Simulation summary

r²SCAN gives RuSiZr (Pnma) (under uniaxial strain of +2.4% in the [001] direction) a lattice constant a of 6.462 Å, a lattice constant b of 4.044 Å, a lattice constant c of 7.435 Å, a density of 7.533 g/cm³, a mean distance to the nearest neighbour of 2.562 Å and a shortest distance from Ru to its first shell of neighbours of 2.434 Å.
WC predicts that BaFGeSc (P4/nmm) has an electron effective mass of 2.34 m_e.
rev-vdW-DF2 predicts that ClGeH3 (Cmc21) (remark: doubtful: it includes the strain energy of another functional's geometry) has a formation energy of -0.22 eV/atom.
HSE predicts that a sheet of MgCl2 has a calculated smallest direct gap of 7.487 eV and a hole mass (harmonic mean over directions) of 0.958 m_e.
GGA-PBEsol predicts that SiTi3 (Fm-3m) has a magnetic moment of 0.36 μB/atom.
r²SCAN gives RbRhS2 (R-3m) a formation energy of -0.91 eV/atom.
r²SCAN gives Sc3Ag2In (P4/mmm) a bulk modulus of 83 GPa.
WC predicts that Se2Zn (Fm-3m) has a density of states within about 0.2 eV of the Fermi level of 0.576 states/eV per atom and a mean Fermi velocity of 8.970 10⁵ m/s.